{"formula": "HfZrS6", "sg": "Pm", "xc": "DFT (LDA)", "formation energy referenced to the P21/m phases of HfS3 and ZrS3 [meV/atom]": 0.347}